We ran r2SCAN on the (100) surface of Ba3Hf2O7 (I4/mmm) and found that its adsorption energy of N2 calculated with this run's functional is -0.24 eV, its adsorption energy of NH3 calculated with this run's functional is -0.94 eV and its E_ads(N2) − E_ads(NH3) with this run's functional is 0.70 eV.
We ran r2SCAN+rVV10 on CdO6Sr2W (P21/c) and found that its G is 56 GPa and its Young's modulus is 150 GPa.
We ran r2SCAN on the CsCuNd2Se4(131) surface (Cmcm) and found that its E_surf is 0.46 J m-2.
We ran r2SCAN on interstitial Ag in Ca2Mg(PO4)2 (P21/c) and found that its Ag binding energy (one added atom) is -4.12 eV, its V(host + one Ag atom) − V(host) is 22.1 Å³ and its change in total cell magnetisation on addition of one silver atom is 1 Bohr magnetons.
When Ba2Cd6In (P-3m1) is calculated with r2SCAN+rVV10, the Wulff shape elongation is 1.19, the flatness of the equilibrium crystal shape is 1, the dominant facet family's share of the equilibrium crystal shape (ECS) area is 39 %, the area-averaged γ of the equilibrium crystal shape (ECS) is 0.67 J m-2, the nanoparticle formation energy (size 5 nm) is -0.182 eV atom⁻¹ and the degree of sphericity of the equilibrium crystal habit is 0.95.
We ran r2SCAN on AuSn3Tl2 (P-3m1) and found that its total magnetic moment per atom is 0.00 Bohr magnetons per atom.
We ran the study of doping limits (r2SCAN, against HSE06's band edges) on Al2MgN4Si (Pmn21) and found that its p-type doping limit above the VBM is 1.76 eV, its n-type doping limit below the CBM is 1.19 eV and its min(n-type doping limit below CBM, p-type doping limit above VBM) is 1.19 eV.
When the (20-1) surface of La2Al7 (C2/m) is calculated with r2SCAN, the electron work function is 3.84 eV.
We ran r2SCAN on As6CuGa7Te2 (P-4m2) and found that its electronic contribution to the dielectric constant from r2SCAN is 12.29.
When the (31-1) surface of Sc2Ti2N3 (C2/m) is calculated with RPBE, the RPBE ΔE_ads(*N) is -2.39 eV.
When the CrSi2-type HfSn2(11-21) surface is calculated with r2SCAN (remark: on (11−21), next to Hf), the kinetic barrier to dissociation of surface-bound H2O with the r2SCAN meta-GGA is 0.57 eV and the DFT-r2SCAN transition-state energy for bond cleavage in H2O is -0.481 eV.
When Be2GeN4Si (Pc) is calculated with the study of doping limits (r2SCAN, against HSE06's band edges), the p-type doping limit above the VBM is 1.35 eV and the n-type doping limit below the CBM is 2.68 eV.